First-principles data

According to OFR2, Sc2Pd4ZnIn (space group R-3m, No. 166) (+1.5% (11-20) biaxial strain) has an electronic density of states near the Fermi level (within about 0.2 eV) of 0.532 states/eV per atom.
According to LAK, HfNb2P (space group Cmcm) (at 20 GPa) has an electronic density of states near the Fermi level (within about 0.2 eV) of 0.387 states/eV per atom.
According to HSE06, RuS2 (space group P42/mnm) has an electronic density of states near the Fermi level (within about 0.2 eV) of 0.240 states/eV per atom.
At the rSCAN level, In5N3As2 (space group I4/mmm) shows an electronic density of states near the Fermi level (within about 0.2 eV) of 0.388 states/eV per atom.
According to optB86b-vdW, CaLaAuCu (space group F-43m) has an electronic density of states near the Fermi level (within about 0.2 eV) of 0.707 states/eV per atom and an average electron speed at the Fermi level of 4.549 10⁵ m/s.
At the LDA level, Ni2CuAl (space group P2/m, No. 10) shows an electronic density of states near the Fermi level (within about 0.2 eV) of 0.692 states/eV per atom.
According to WC, HfIrGa5 (space group P4/mmm) has an electronic density of states near the Fermi level (within about 0.2 eV) of 0.380 states/eV per atom.
At the SCAN level, purple plague (AuAl2) (space group Fm-3m) (+1% biaxial strain in the (111) plane) shows an electronic density of states near the Fermi level (within about 0.2 eV) of 0.294 states/eV per atom, an average electron speed at the Fermi level of 11.13 10⁵ m/s, an energy relative to the unstrained structure of 2.181 meV/atom and an average of the two in-plane principal stresses (tension taken as positive) of 2.047 GPa.
According to SCAN, K2BaIrO5 (space group Immm, No. 71) has an electronic density of states near the Fermi level (within about 0.2 eV) of 0.665 states/eV per atom.
At the r2SCAN level, TaNb2CrN4 (space group R3m, No. 160) shows an electronic density of states near the Fermi level (within about 0.2 eV) of 0.406 states/eV per atom, a near-EF spin polarization of 8.42 % and a maximum spin magnetic moment on a single atom of 2.729 Bohr magnetons.
At the r2SCAN level, Pd6BiAs (space group R-3m, No. 166) (+0.75% axial strain in the [0001] direction) shows an electronic density of states near the Fermi level (within about 0.2 eV) of 0.606 states/eV per atom, an energy relative to the unstrained structure of 0.448 meV/atom and an axial stress under uniaxial loading (tensile positive) of 1.158 GPa.
According to HSE06, PdAgSn6 (space group P-1) (on the lattice of PdNiSn6) has an electronic density of states near the Fermi level (within about 0.2 eV) of 0.360 states/eV per atom.
At the PBEsol level, ThCr2Si2-type SmCo2P2 (uniaxial ε_[001] = +1.6%, ε⊥ = 0) shows an electronic density of states near the Fermi level (within about 0.2 eV) of 2.126 states/eV per atom, a near-EF spin polarization of 80.09 %, a maximum spin magnetic moment on a single atom of 5.320 Bohr magnetons, an energy relative to the unstrained structure of 1.593 meV/atom and an axial stress under uniaxial loading (tensile positive) of 1.928 GPa.
At the TM level, Mo4W5 (space group C2/m) (-3% biaxial strain in the (001) plane, other dimensions held) shows an electronic density of states near the Fermi level (within about 0.2 eV) of 0.496 states/eV per atom.
At the PBEsol level, Sn4Si2TeSe (space group P-6m2, No. 187) shows an electronic density of states near the Fermi level (within about 0.2 eV) of 0.418 states/eV per atom.
According to HSE06, CuOF (space group C2/m) has an electronic density of states near the Fermi level (within about 0.2 eV) of 0.196 states/eV per atom, a near-EF spin polarization of -100 % and a maximum spin magnetic moment on a single atom of 0.439 Bohr magnetons.
At the AM05 level, OsRhPtNi (space group Pmmm, No. 47) shows an electronic density of states near the Fermi level (within about 0.2 eV) of 1.474 states/eV per atom and an average electron speed at the Fermi level of 3.035 10⁵ m/s.
According to PBEsol+SOC, URh2Ge2 (space group P4/nmm, No. 129) (remark: not the ground state; doubtful) has an electronic density of states near the Fermi level (within about 0.2 eV) of 1.520 states/eV per atom, a maximum spin magnetic moment on a single atom of 1.183 Bohr magnetons and a largest absolute orbital contribution to an atom's magnetic moment of 1.944 Bohr magnetons.
At the LAK level, Mg5Y (space group C2/m, No. 12) shows an electronic density of states near the Fermi level (within about 0.2 eV) of 0.467 states/eV per atom.
At the BEEF-vdW level, TiPtNiCd (space group I-4m2, No. 119) (at the lattice parameters of TiPtNiZn) shows an electronic density of states near the Fermi level (within about 0.2 eV) of 0.712 states/eV per atom, an average electron speed at the Fermi level of 1.549 10⁵ m/s and a maximum spin magnetic moment on a single atom of 0.000 Bohr magnetons.
According to vdW-DF2, Cu2HgPbS3Se (space group Cm) has an electronic density of states near the Fermi level (within about 0.2 eV) of 0.528 states/eV per atom.
According to AM05, MnBiO3 (space group Pm-3m, No. 221) has an electronic density of states near the Fermi level (within about 0.2 eV) of 0.305 states/eV per atom, a near-EF spin polarization of -32.37 % and a maximum spin magnetic moment on a single atom of 3.359 Bohr magnetons. When MnBiO3 (monoclinic perovskite, C2) is measured, the ordered moment is 3.2 μB (for Mn, 20 K, neutron powder diffraction).
According to PBEsol, Ti4VIn3 (space group I4/mmm) (+2% uniaxial strain along [100]) has an electronic density of states near the Fermi level (within about 0.2 eV) of 0.633 states/eV per atom, an energy relative to the unstrained structure of 2.131 meV/atom and an axial stress under uniaxial loading (tensile positive) of 2.000 GPa.
According to PBEsol, Cr2PdTe6 (space group P-31m, No. 162) has an electronic density of states near the Fermi level (within about 0.2 eV) of 0.428 states/eV per atom, a near-EF spin polarization of 35.86 %, a maximum spin magnetic moment on a single atom of 2.655 Bohr magnetons, a magnetocrystalline anisotropy energy E_MCA (positive favors an easy axis) of 0.041 meV/atom, an E_MCA/V (easy axis positive) of 0.270 MJ/m³ and an orbital magnetic moment of the most magnetic element of 0.014 Bohr magnetons.
At the vdW-DF3-opt2 level, Zr6PdSe2 (space group P-62m) (at 10 GPa) shows an electronic density of states near the Fermi level (within about 0.2 eV) of 0.564 states/eV per atom.
According to r2SCAN+SOC, Lu2ZnNi2 (space group Immm, No. 71) has an electronic density of states near the Fermi level (within about 0.2 eV) of 0.556 states/eV per atom.
At the PBEsol level, Co3PtNi2 (space group P2/m, No. 10) (+1.5% axial strain in the [010] direction) shows an electronic density of states near the Fermi level (within about 0.2 eV) of 1.180 states/eV per atom, a near-EF spin polarization of -70.20 %, a maximum spin magnetic moment on a single atom of 1.769 Bohr magnetons, an energy relative to the unstrained structure of 2.843 meV/atom and an axial stress under uniaxial loading (tensile positive) of 5.052 GPa.
At the PBEsol level, Ti2RuSi2 (space group P4/mbm, No. 127) (-1.6% axial strain in the [100] direction) shows an electronic density of states near the Fermi level (within about 0.2 eV) of 0.616 states/eV per atom, an energy relative to the unstrained structure of 2.854 meV/atom and an axial stress under uniaxial loading (tensile positive) of -3.973 GPa.
At the LDA level, VNi2Al (space group Fm-3m, No. 225) shows an electronic density of states near the Fermi level (within about 0.2 eV) of 0.933 states/eV per atom, an average electron speed at the Fermi level of 2.377 10⁵ m/s, a Hill-averaged shear modulus GH of 66.90 GPa, a Hill-averaged Young's modulus of 182.1 GPa, an elastic constant C11 of 250.2 GPa and an elastic constant C12 of 202.4 GPa.
According to LDA, MnTe2 (space group R-3m, No. 166) (-1.6% (0001) biaxial strain) has an electronic density of states near the Fermi level (within about 0.2 eV) of 0.740 states/eV per atom, a near-EF spin polarization of -18.98 % and a maximum spin magnetic moment on a single atom of 3.005 Bohr magnetons. In the lab, unstrained MnTe2 (pyrite, Pa-3) shows an ordered moment of 5 μB (for Mn).
At the SCAN level, La5As4Sb (space group I4/mmm) (-0.75% biaxial strain in the (001) plane) shows an electronic density of states near the Fermi level (within about 0.2 eV) of 0.055 states/eV per atom.
According to MS-B86bl, YNb2Ru3 (space group P4/mmm, No. 123) has an electronic density of states near the Fermi level (within about 0.2 eV) of 0.829 states/eV per atom.